PBE gives Ag$_2$Ga (P$\bar{6}$2m) (remark: doubtful: it includes the strain energy of another functional's geometry) an enthalpy of formation of -0.1 eV per atom. WC predicts that K$_3$NbO$_8$ (I$\bar{4}$2m) (remark: doubtful: it includes the strain energy of another functional's geometry) has an enthalpy of formation of -1.5 eV per atom. LDA gives Sr$_3$ZrTi$_2$O$_9$ (P4/mmm) (remark: doubtful: it includes the strain energy of another functional's geometry) an enthalpy of formation of -3.6 eV per atom. revTPSS gives AgF$_2$H (R$\bar{3}$m) an enthalpy of formation of -1.1 eV per atom. PBEsol predicts that Y$_3$Ag$_4$ (R$\bar{3}$) has an enthalpy of formation of -0.3 eV per atom. MS2 predicts that Ge$_2$Sc$_2$STe$_4$ (Cm) (remark: doubtful: it includes the strain energy of another functional's geometry) has an enthalpy of formation of -0.8 eV per atom. LDA predicts that Sb$_2$BiClI$_2$ (Pmc2$_1$) has an enthalpy of formation of -0.4 eV per atom. LDA gives ordered Ge$_{1.5}$Si$_{0.5}$C (P3m1) an enthalpy of formation of 0.4 eV per atom. SevenNet-0+D3(BJ) (machine-learned potential) gives ordered Mg$_{0.5}$Cd$_{0.5}$SnO$_3$ (R3) an enthalpy of formation of -1.9 eV per atom. PBE predicts that CoAuSi$_2$As$_2$ (R3m) (remark: doubtful: it includes the strain energy of another functional's geometry) has an enthalpy of formation of 0.1 eV per atom. As measured, LaSe (Fm-3m) has a formation enthalpy of -398.5 kJ/mol (298 K). PET-OMAD-S (machine-learned potential) predicts that rock-salt LaSe (Fm$\bar{3}$m) has an enthalpy of formation of -1.9 eV per atom. PBE predicts that LaIrSi$_3$ (I4mm) has an enthalpy of formation of -0.8 eV per atom. PBE predicts that ZnCdAl (P4mm) has an enthalpy of formation of 0.1 eV per atom. optB88-vdW predicts that CaLa2Ti (P-3m1) has an enthalpy of formation of 0.3 eV per atom. MACE-MPA-0 (machine-learned potential) gives Mn$_2$FePtPd$_4$ (Pmm2) (remark: not the ground state) an enthalpy of formation of -0.2 eV per atom. PET-OMAD-S (machine-learned potential) gives ordered AgCuSe$_{0.5}$Te$_{0.5}$ (P4mm) an enthalpy of formation of 0.0 eV per atom. PET-MAD-S 1.6 (machine-learned potential) gives ordered Hf$_{0.5}$Ti$_{0.5}$Se$_2$ (Pc) an enthalpy of formation of -1.2 eV per atom. PBEsol gives cubic PbZrO$_3$ (Pm$\bar{3}$m) an enthalpy of formation of -2.5 eV per atom. PBE+D3(BJ) gives ordered Ge$_{0.9}$Si$_{0.1}$ (R3m) (remark: doubtful: it includes the strain energy of another functional's geometry) an enthalpy of formation of 0.0 eV per atom. PBEsol predicts that K$_2$PbO$_3$ (Cmcm) has an enthalpy of formation of -1.3 eV per atom. MACE-MPA-0 (machine-learned potential) gives CsYNi$_4$As$_4$ (C2/m) an enthalpy of formation of -0.5 eV per atom. MACE-MPA-0 (machine-learned potential) gives PbPd$_3$S$_4$ (Pmmm) an enthalpy of formation of -0.3 eV per atom. PET-OMat-S (machine-learned potential) predicts that an atomically thin sheet of TaVSe$_2$S$_2$ has an enthalpy of formation of -0.9 eV per atom. PBE+U predicts that Sr4GdGa9 (R-3m) has an enthalpy of formation of -0.4 eV per atom. PBEsol predicts that Mn$_6$RuPtC$_2$ (P4/mmm) (remark: doubtful) has an enthalpy of formation of -0.1 eV per atom. When In2O3 (cubic, Ia-3) is measured, the formation enthalpy is -925.79 kJ/mol, or -1.919 eV/atom (298.15 K). PBE predicts that In$_2$O$_3$ (R3m) has an enthalpy of formation of -1.5 eV per atom. rSCAN predicts that AuGaNBr (R3m) (remark: doubtful: it includes the strain energy of another functional's geometry) has an enthalpy of formation of 0.1 eV per atom. As measured, VN (Fm-3m) has a formation enthalpy of -217.2 kJ/mol (298 K). PBEsol predicts that VN (F$\bar{4}$3m) has an enthalpy of formation of -1.0 eV per atom. PBE+U predicts that GdV$_2$Fe$_{10}$ (Immm) has an enthalpy of formation of -0.1 eV per atom. LDA gives Zn4SSe2Te (Cm) an enthalpy of formation of -0.5 eV per atom. PBEsol predicts that Fe3PdPt3Ni5 (Pmmm) has an enthalpy of formation of -0.1 eV per atom. PBEsol gives CsGeBrI$_2$ (Pmm2) an enthalpy of formation of -1.1 eV per atom.